Computed values

Within LAK on r²SCAN geometries, an O atom (bonded to 3 In; 3.83 Å from the defect) at an O vacancy holding two H (charge 0; as two H on metals; the missing O was bonded to 2 In and 1 Zn; nearest metals Zn at 1.9 Å, In at 2.2 Å, In at 2.4 Å, Zn at 3.2 Å and In at 3.4 Å) in a-In-Zn-O (cation ratio In:Zn = 5:1) (remark: such values missed their lab check; a learned potential made the glass; the structure isn't a minimum in HSE06) is found to have a ¹⁷O QCC (C_Q) of 4.58 MHz.

Within r2SCAN, a normally bonded Si-N pair near the polar-face 4H-SiC/nitrided SiO2 interface (0.3 Å into the amorphous SiO2 from interface 1, the Si face, (0001), of 4H-SiC against nitrided SiO2, total charge 0, reaction: Si-N + HF → Si-F + H-N) (remark: one path at one site in one model; an end point may not be fully relaxed; more than one step, with one saddle converged; not checked against measurements) is found to have a reverse energy barrier of 0.82 eV.